Simulation summary

Compound	Space group	Case	Method	Remark	Result
gas-phase reaction WCl6 + H2 → WHCl5 + HCl	-	-	transition-state theory on PBE0-D3(BJ)	not checked against measurements	log10 of the pseudo-first-order rate coefficient (s⁻¹) at 200 °C under 100 Pa of the co-reactant -8.8; log10 of the pseudo-first-order rate coefficient (s⁻¹) at 300 °C under 100 Pa of the co-reactant -6.5; log10 of the pseudo-first-order rate coefficient (s⁻¹) at 400 °C under 100 Pa of the co-reactant -4.8
H-covered diamond(001)-2×1	-	reaction CH3(g) + H* → CH4(g) (abstraction by a radical) at a surface C atom, 1.01 nm² supercell	ωB97M-V//r2SCAN+rVV10 with a CCSD(T) cluster correction	r2SCAN+rVV10 missed its lab check on barriers	transition-state energy relative to the adsorbed state 0.62 eV; ΔE‡ measured from the infinitely separated reactants 0.49 eV; barrier for the back reaction of the adsorbed products 0.66 eV; effective energy barrier including the desorption step (largest climb from any state to any later state) 0.62 eV
ZnInGaO4	R3m	S on O's site, ordered model, (1 Ga + 3 Zn)-coordinated O site, neutral, 1e20 defects/cm³	r2SCAN + T-matrix and Boltzmann transport	this method missed its lab check; the real, disordered material conducts heat much less well	average rate of phonon scattering by defects at 0.5 THz from bond-stiffness changes alone 0.0043 ns⁻¹; average rate of phonon scattering by defects at 1 THz from bond-stiffness changes alone 0.081 ns⁻¹; average rate of phonon scattering by defects at 1.5 THz from bond-stiffness changes alone 0.64 ns⁻¹; average rate of phonon scattering by defects at 2 THz from bond-stiffness changes alone 4.9 ns⁻¹; average rate of phonon scattering by defects at 3 THz from bond-stiffness changes alone 45 ns⁻¹; average rate of phonon scattering by defects at 4 THz from bond-stiffness changes alone 36 ns⁻¹
breaking of the Si–O bond in the SiO₂ model compound Si(OSiH₃)₂(OH)-OSiH₃ by HF combined with HCl under aqueous conditions	-	with 3 extra water molecules treated explicitly, 1 mol L⁻¹ preassembled etchant, via an associative pathway	ωB97M-V/SMD//B3LYP-D4	this method missed its lab check	electronic energy change on forming the reactant complex from the isolated reactants -48.3 kJ mol⁻¹; relative electronic energy of TS1 (Si–F formation and 3 H transfers, separated reactants taken as zero) -8.6 kJ mol⁻¹; electronic energy of formation of the first intermediate (adduct) from the isolated reactants -53.4 kJ mol⁻¹; electronic energy of TS2 (H transfer) relative to the separated reactants -25.0 kJ mol⁻¹; ΔE_el(separated reactants → adduct IM2) -26.6 kJ mol⁻¹; E_el(INT3, adduct) − E_el(separated reactants) -41.9 kJ mol⁻¹
gas-phase RuF₂⁺ production via e⁻ + RuF₂(CO) → RuF₂⁺ + CO + 2e⁻	-	-	PBE0-D3(BJ)//ωB97X-D3(BJ)	not checked against measurements	thermodynamic threshold (T = 0 K) 11.52 eV
dehydrated amorphous SiO₂ surface exposing strained silicon atoms and bearing 1.4 free OH groups per square nanometer	-	C atom (in C3H8N; bonded to 3 H and N; one of 2 alike) of reacted Hf(NEtMe)4 (split into C6H16HfN2 (on O and Si) and 2 × C3H8N (on Si)), θ = 0.69 nm⁻²	r2SCAN+rVV10	one small patch, and a learned potential made the glass; the surface is metastable, as it has a lower form; other products may be lower	smallest bond length d(C–H) 1.09 Å; longest C-H bond distance 1.10 Å; bond distance R(C–N) 1.45 Å; vertical distance above the highest heavy atom of the adsorbate-free surface -0.7 Å
HfZrO₄ (HZO)	Pc	vacancy on the oxygen sublattice, ordered alloy, ground-state structure in each charge state	DFT (r2SCAN)	the supercell may bias an open shell's anisotropy; not checked against measurements	∂E^f/∂ε_biax, (001) plane, tensile ε > 0, q = +1, E_F = VBM 37 meV/%; strain derivative of the defect formation energy under uniaxial tension along [100], charge state +1, Fermi level at the VBM -5 meV/%
Pca21-phase Hf₀.₅Zr₀.₅O₂ doped with 3.12% La and 3.12% Ga (cation-site basis) and containing 1.56% compensating O vacancies (O-site basis)	-	stress-free, one SQS (Hf₁₅Zr₁₅LaGaO₆₃), homogeneous switching, polar layers become spacers and spacers become polar	r2SCAN+rVV10	the band's highest image may be no saddle; another path to the same state is lower	V/N_cation at the transition state 36.09 Å³; calculated electronic band gap (at the transition state) 3.94 eV
gaseous TiCl(NH2)	-	name: amidochlorotitanium	ωB97M-V//ωB97X-D3(BJ)	-	Ti 3d character of the orbital vacated on vertical ionization 54 %; Ti 4s character of the orbital vacated on vertical ionization 38 %; root-mean-square orbital radius r_rms of the electron removed by vertical ionization 1.5 Å
SiH₂Br bound to the Si-terminated (210) face of TiSi (unit cell with b < c < a)	-	-	RPBE//rev-vdW-DF2	the same calculation in rev-vdW-DF2 missed its lab check	E_form (ref. SiH₄(g), HBr(g), H₂(g)) -1.19 eV
substitutionally doped 2H-WSe₂ (P63/mmc, Nb on W, site fraction 12.5%, N_Nb = 2.0×10²¹ cm⁻³)	-	layered bulk crystal, periodic neutral dopants, pristine r2SCAN+rVV10 cell, no SOC	HSE06 on r2SCAN+rVV10 geometries	this method missed its lab check	rigid-band optical mass of the undoped host at the same hole density 0.838 m0; rigid-band unscreened plasma energy of the pristine host at equal hole density 1.82 eV
gaseous Al2(C5H10N)2H4 in the saturated vapor over solid Al2(C5H10N)2H4 (C5H10N has SMILES C1CC[N-]CC1)	-	molecular crystal, space group P21/c, 2 formula units per primitive cell	r2SCAN+rVV10//rev-vdW-DF2	the same calculation in rev-vdW-DF2 missed its lab check on differences between like compounds; melting and decomposition are ignored; a very soft mode may overstate the entropy and pressure	mole fraction in the saturated vapor at a total pressure of 1 Torr 1
clean Rh(111) surface	-	N atom (in H3N2; bonded to H and N, and to 2 Rh of the surface) of the adsorbed product of the step N2H4 → NHNH2* + H* (N2H4 dissociates at a bond to H), θ = 1.01 nm⁻²	r2SCAN ΔSCF on r2SCAN+rVV10 geometries	not checked against measurements; the product may have lower forms	N 1s XPS chemical shift vs. N bonded to 2 H and N in N₂H₄ vapor with the adsorbate-free substrate's work function added -1.55 eV; N 1s core-level shift in the initial-state approximation (referenced to N bonded to 2 H and N in gas-phase N₂H₄, with the pre-adsorption work function added) 2.91 eV; screening contribution to the N 1s binding energy shift with respect to N bound to 2 H and N in gaseous N₂H₄ (adsorbate-free surface work function added) -4.46 eV
β-silicon nitride	P6₃/m	antimony atom occupying a nitrogen lattice site, charge -1, spin 1/2, on the N site with 3 Si at a mean 1.74 Å, about Cs symmetry, nucleus: Si with 4 N at 1.68 to 1.75 Å, 3.1 Å from the atom with the most spin, mean of 2 alike	DD-PBE0 on HSE06 geometries	this charge is never the stable one	local spin population from Voronoi analysis 0.030 electrons
4H-silicon carbide	P6₃mc	iron at an interstitial site, net spin moment: 2 μB for charge +2, 3 μB for charge +1, metastable defect configuration for charge +2	HISS	a lower electronic state was found	generalized coordinate change ΔQ, charge states +2/+1 1.01 amu^½ Å; largest atom displacement on changing charge state, +2/+1 0.09 Å
a-HfO₂ with a surface OH coverage of 6.7 per nm²	-	reaction O-[C3H9Si]* + HfCp2Cl2 → O-Hf(C5H5)2Cl* + [C3H9Si]Cl (HfCp2Cl2 = dichlorobis(cyclopentadienyl)hafnium) at a full inhibitor layer of (dimethylamino)trimethylsilane (bound by SiMe3(NMe2) + H* → SiC3H9* + C2H7N; 2.5 per nm²), at a gas pressure of 10 Pa, in a 1.19 nm² simulation cell	transition-state theory on ωB97M-V//r2SCAN+rVV10	not checked against measurements; a higher saddle may lie on the way; an unconfirmed saddle; one patch of a glass that a learned potential made; with estimated vibrations	log10 of the net turnover frequency in s⁻¹ at 150 °C, neglecting competing reactions -29.9; log10 of the net turnover frequency in s⁻¹ at 250 °C, neglecting competing reactions -24.3; log10 of the net turnover frequency in s⁻¹ at 350 °C, neglecting competing reactions -20.4